Computed values

Compound; Space group; System; Functional; Calculated band gap [eV]
TaNbN2; P-6m2, No. 187; -; GGA-PBE; 0.00
Ti4CN3; P4/mmm, No. 123; (110) slab, thickness t = 10.6 Å; WC; 0.00